First-principles data

YBaCuRuO<sub>5</sub> [P4mm, tetragonal], +1.6% isotropic strain within the (001) plane by PBEsol (remark: doubtful) → net magnetic moment μ 0.07 μB/atom
LiFeP<sub>2</sub>O<sub>7</sub> [P2<sub>1</sub>, monoclinic] by PBE+U → net magnetic moment μ 0.00 μB/atom